Calculated properties

## non-crystalline HfO2 with 6.7 surface OH groups per square nanometer, reaction O-H* + HfCp(OMe)3 → O-Hf(C5H5)(OMe)2* + MeOH (HfCp(OMe)3 = (cyclopentadienyl)trimethoxohafnium) at a full inhibitor layer of butanethiol (bound by BuSH + OH* → C4H9S* + H2O; 3.3 per nm²), 1.19 nm² surface unit cell
rev-vdW-DF2//r2SCAN+rVV10 results
remark: not checked against measurements; a surface atom is drawn up, over an unknown barrier; one patch of a glass that a learned potential made
final-state energy with products adsorbed, relative to reactants at infinite separation: 0.23 eV
E(separated products) − E(separated reactants): 0.78 eV

## clean W(110), reaction [C4H9S]* + ZrCp(NMe2)3 → NMe2* + [C4H9S]Zr(C5H5)(NMe2)2 (ZrCp(NMe2)3 = (cyclopentadienyl)tris(dimethylamido)zirconium) at a full inhibitor layer of butanethiol (bound by BuSH → C4H9S* + ½ H2; 6.1 per nm²), less one molecule per cell,, 10 Pa gas pressure, 1.48 nm² cell
transition-state theory on r2SCAN+rVV10 results
remark: not checked against measurements; from a constrained structure, not a true saddle; the final products' energy is unknown; the reference layer relaxed to a lower form; with estimated vibrations
log10 of the net rate per site in s⁻¹ at 150 °C, ignoring competing reactions: -73.8
log10 of the net rate per site in s⁻¹ at 250 °C, ignoring competing reactions: -61.1
log10 of the net rate per site in s⁻¹ at 350 °C, ignoring competing reactions: -52.4

## clean Mo(110), reaction CH3O3S* → CH3O2S* + O* at a full inhibitor layer of methanesulfonic acid (bound by MeSO3H → CH3SO3* + ½ H2; 5.9 per nm²), 1.54 nm² surface unit cell
transition-state theory on rev-vdW-DF2//r2SCAN+rVV10 results
remark: r2SCAN+rVV10 missed its lab check on layers' densities and losses; with estimated vibrations
Arrhenius activation energy of the forward reaction at 250 °C: 1.07 eV
log10(kf/s⁻¹) at 250 °C: 3.2
log10(forward TOF / s⁻¹) at 250 °C, without the back reaction: 3.2

## TiN(111) capped by 1 ML O in the next-layer N positions, with one in three O bearing H, reaction O-H* + Hf(NMe2)4 → O-Hf(NMe2)3* + HNMe2 (Hf(NMe2)4 = tetrakis(dimethylamido)hafnium) at a full inhibitor layer of 3-hexyne (bound by hexyne + H* → C6H11*; 3.1 per nm²), less one molecule per cell,, 10 Pa gas pressure, 1.62 nm² cell
transition-state theory on r2SCAN+rVV10 results
remark: not checked against measurements; from a constrained structure, not a true saddle; other bonds change too; with estimated vibrations
log10 of the net rate per site in s⁻¹ at 150 °C, ignoring competing reactions: -13.4
log10 of the net rate per site in s⁻¹ at 250 °C, ignoring competing reactions: -11.9
log10 of the net rate per site in s⁻¹ at 350 °C, ignoring competing reactions: -10.8

## bare cubic TaN(100), distorted, reaction Mo(C6H6)2 → C12H11Mo* + H* (by C-H scission, on the surface's metal atoms), 1.54 nm² surface unit cell
RPBE//r2SCAN+rVV10 results
remark: not checked against measurements; a structure isn't fully relaxed; its electronic state is in doubt; the ideal slab's distortion is peculiar to this cell
ΔE, separated reactants → adsorbed products, annealed surface: -0.43 eV

## bare Ru(0001), reaction [C6H5FN]* + Ru(tmm)(CO)3 → [C6H5FN]Ru(tmm)(CO)2* + CO (Ru(tmm)(CO)3 = tricarbonyl(trimethylenemethane)ruthenium) at a full inhibitor layer of FC6H4NH2 (bound by FC6H4NH2 → C6H5NF* + ½ H2; 2.5 per nm²), 1.57 nm² cell
rev-vdW-DF2//r2SCAN+rVV10 results
remark: not checked against measurements
final-state energy with products adsorbed, relative to reactants at infinite separation: -1.03 eV
E(separated products) − E(separated reactants): 0.77 eV

## non-crystalline SiO2 with 4.1 surface OH groups per square nanometer, reaction O-[C3H9Si]* + SiH2I2 → O-SiH2I* + [C3H9Si]I at a full inhibitor layer of (dimethylamino)trimethylsilane (bound by SiMe3(NMe2) + H* → SiC3H9* + C2H7N; 2.8 per nm²), 10 Pa gas pressure, 1.45 nm² cell
transition-state theory on optB88-vdW//r2SCAN+rVV10 results
remark: not checked against measurements; one patch of a glass that a learned potential made; the slab has a lower form; with estimated vibrations
log10 of the surface reaction rate constant relative to the adsorbed state, k in s⁻¹, T = 400 °C: -4.3

## Si(100)-(2×1), with one H on each dimer atom, carrying the product of Mo(PhEt)2 → Mo(PhEt)* + PhEt (with further changes of bonds), reaction MoH2(PhEt)* + H2 → MoH2(H2)* + PhEt, 1.18 nm² cell
rev-vdW-DF2//r2SCAN+rVV10 results
remark: not checked against measurements; the precursor's own reaction is doubtful
ΔE_rxn (separated reactants → separated products, surface annealed): 2.45 eV

## clean Cu(111), reaction Mo(PhEt)2 → Mo(PhEt)* + PhEt* (Mo(PhEt)2 = bis(ethylbenzene)molybdenum), 1.48 nm² surface unit cell
rev-vdW-DF2//r2SCAN+rVV10 results
remark: r2SCAN+rVV10 missed its lab check on barriers; crowded by its periodic images; the adsorbed molecule is an ion; the path was followed in a higher electronic state; the saddle covers only part of the step
energy barrier with respect to the adsorbed state: 1.56 eV

## β-Si3N4(0001) with a mixed termination of Si-H at 6.0 nm⁻² and NH at 6.0 nm⁻², reaction Si-H* + HfCp(NMe2)3 → Si-NMe2* + HfH(C5H5)(NMe2)2 (HfCp(NMe2)3 = (cyclopentadienyl)tris(dimethylamido)hafnium), 10 Pa gas pressure, 1.50 nm² cell
transition-state theory on ωB97M-V//r2SCAN+rVV10 results
remark: r2SCAN+rVV10 missed its lab check on sticking probabilities; with estimated vibrations
log10 of the surface reaction rate constant relative to the adsorbed state, k in s⁻¹, T = 250 °C: -6.2

## bare Ru(0001) versus bare amorphous HfO2, initial uptake of (1-ethyl-1,4-cyclohexadiene)(ethylbenzene)ruthenium with no inhibitor, precursor at 10 Pa
transition-state theory on rev-vdW-DF2//r2SCAN+rVV10 (no better than guessing on published processes) results
remark: this method missed its lab check on sticking probabilities; first steps on ideal surfaces, not a film's selectivity; one patch of a glass that a learned potential made; this approach missed its lab check on selectivity; uptake on Ru(0001) may be too high; uptake on bare HfO2 is rough
log10 uptake-rate ratio, Ru(0001) vs. bare HfO2, at 250 °C: 6.5
log10 uptake-rate ratio, Ru(0001) vs. bare HfO2, at 350 °C: 6.0

## non-crystalline Al2O3 with 7.2 surface OH groups per square nanometer, reaction O-[C3H9Si]* + ZnEt2 → O-ZnEt* + [C3H9Si]Et (ZnEt2 = diethylzinc) at a full inhibitor layer of (dimethylamino)trimethylsilane (bound by SiMe3(NMe2) + H* → SiC3H9* + C2H7N; 2.7 per nm²), 1.11 nm² surface unit cell
ωB97M-V//r2SCAN+rVV10 results
remark: not checked against measurements; one patch of a glass that a learned potential made; the slab has a lower form
ETS − E(separated reactants): 1.14 eV
energy barrier with respect to the adsorbed state: 1.95 eV
final-state energy with products adsorbed, relative to reactants at infinite separation: -0.26 eV
E(separated products) − E(separated reactants): 0.50 eV